Formula; Case; Functional; Remark; Segregation energy from the film's middle (negative if favorable) [eV per Y]
vacuum-separated ZrO2 (001) slab containing 6 cation planes and constructed from the non-centrosymmetric orthorhombic structure (space group Pca2_1); polar axis c, 1×2 cell, with 2 × (OH⁻ added on the positive face and H⁺ added on the negative face), doped with 1 Y for Zr and 1 interstitial H per 53 Å² cell, dopants in the outermost cation layer at the polarization's negative face; LDA on r2SCAN+rVV10 geometries; the same calculation in r2SCAN+rVV10 missed its lab check; -1.291
freestanding Hf0.5Zr0.5O2 membrane with (101) faces and 6 cation layers, derived from the tetragonal P42/nmc polymorph; indexed on a 3.6 × 3.6 × 5.2 Å cell, Hf and Zr in alternate planes, with 2 H2O taken up on each face, doped with 2 Y for Hf and 1 O vacancy per 45 Å² cell, dopants in the second cation layer at the face with the higher vacuum level before doping; LDA on r2SCAN+rVV10 geometries; the same calculation in r2SCAN+rVV10 missed its lab check; -0.048